GeNCl (space group Pmmn, no. 59)
functional: r2SCAN+D4
magnetic moment: 0.00 μB/atom

Li2ZnSi4 (space group I-4)
functional: r2SCAN meta-GGA
atomic volume: 16.4 Å3/atom

LaScSb2 (space group R-3m, no. 166)
functional: r2SCAN meta-GGA
density ρ: 5.89 g/cm³
formation energy with respect to competing phases: 31 meV/atom
cohesive energy per atom: 4.56 eV per atom
DOS at EF: 0.127 per eV per atom

Sr2BiUTe2 (space group C2/m, no. 12)
functional: DFT (PBE)
atomic volume: 36.2 Å3/atom

NiMnS2 (space group R-3m, no. 166), start: HSE06
functional: spin-polarised G₀W₀@HSE06
HSE06+G0W0 offset of the lowest empty d level above the conduction band minimum: 0.00 eV

Sm4MnNi3Si4 (space group Pm)
functional: DFT-LDA
atomic volume: 16.4 Å3/atom

Ti5W2B10C2 (space group R-3m, no. 166)
functional: r2SCAN meta-GGA
atomic volume: 8.9 Å3/atom

ThCr2Si2-type LaCo2P2 (space group I4/mmm, no. 139)
functional: r2SCAN meta-GGA
density ρ: 6.64 g/cm³
formation energy with respect to competing phases: -8 meV/atom
cohesive energy per atom: 5.04 eV per atom
DOS at EF: 0.49 per eV per atom

K35F39 (space group P2/m)
functional: r2SCAN meta-GGA
magnetic moment: 0.00 μB/atom

CsSrCl3 (space group Pnma)
functional: r2SCAN+rVV10
atomic volume: 34.7 Å3/atom

NiMn2Cl6 (space group P2/m, no. 10)
functional: r2SCAN+U
remark: the magnetic order is undecided
maximum local moment m_max: 4.49 μB
spontaneous magnetization: 0.48 T
energy gain of the FM state over the most stable alternative spin configuration: -24 meV per magnetic atom

KVCl3 (space group P6_3/mmc, no. 194)
functional: PBE+U
ΔEf: -1.82 eV per atom
experiment: KVCl3 (phase not stated): formation enthalpy -235.1 kcal/mol

NbW2B6 (space group P6/mmm)
functional: r2SCAN meta-GGA
density ρ: 10.91 g/cm³
cohesive energy per atom: 6.90 eV per atom
DOS at EF: 0.49 per eV per atom

Ta2Mo2O11 (space group R-3m, no. 166)
functional: HSE06 hybrid DFT
calculated minimum direct band gap: 4.04 eV

LaIrIn (space group Pnma, no. 62)
functional: r2SCAN meta-GGA
G: 25 GPa
Young's modulus: 70 GPa

Na2NiF4 (space group P2_1/c, no. 14)
functional: r2SCAN+U
ΔEf: -2.69 eV per atom

LiSrF3 (space group Pm-3m)
functional: r2SCAN+rVV10
density ρ: 4.60 g/cm³
formation energy with respect to competing phases: 28 meV/atom
cohesive energy per atom: 5.07 eV per atom

BaAuO2Br (space group Ama2, no. 40), compare: mixture
functional: RPBE against the same mixture
RPBE reaction energy for formation from the competing phases: 204 meV/atom

α-GaGeTe
functional: HSE06 hybrid DFT
calculated bandgap energy: 0.54 eV

BaSi2S5 (space group C2)
functional: HSE06 hybrid DFT
calculated bandgap energy: 3.63 eV

La2GeI2 (space group R-3m)
functional: HSE06 hybrid DFT
calculated minimum direct band gap: 0.73 eV

TlAuS2 (space group P2_1/c, no. 14)
functional: r2SCAN+rVV10
atomic volume: 24.4 Å3/atom

LiMnFeF6 (space group P321, no. 150)
functional: r2SCAN+U
ΔEf: -2.88 eV per atom

TlRh2SbO6 (space group C2/m)
functional: r2SCAN+rVV10
density ρ: 6.55 g/cm³
formation energy with respect to competing phases: 37 meV/atom
cohesive energy per atom: 4.54 eV per atom

MnPtAs (space group F-43m, no. 216)
functional: DFT (PBE)
magnetic moment: 1.34 μB/atom

Fe5NiAs6 (space group Cm, no. 8)
functional: r2SCAN meta-GGA
maximum local moment m_max: 2.67 μB
spontaneous magnetization: 0.18 T
Fermi-level spin polarization magnitude: 15 %
energy gain of the FM state over the most stable alternative spin configuration: -77.5 meV per magnetic atom

ZrNb3 (space group Cmme, no. 67)
functional: r2SCAN meta-GGA
magnetic moment: 0.00 μB/atom

Lu2O2IF (space group P4/nmm)
functional: HSEsol
ΔEf: -3.45 eV per atom

Sr2AlH4(BH4)2Cl (space group C222_1, no. 20)
functional: r2SCAN meta-GGA
atomic volume: 14.0 Å3/atom

TbNiSb2 (space group P4/nmm, no. 129)
functional: r2SCAN meta-GGA
atomic volume: 22.3 Å3/atom

RbFeCl4 (space group R-3m, no. 166)
functional: r2SCAN+U+rVV10
ΔEf: -1.45 eV per atom

ReP2H8Br6 (space group Fm-3m, no. 225)
functional: r2SCAN+rVV10
magnetic moment: 0.00 μB/atom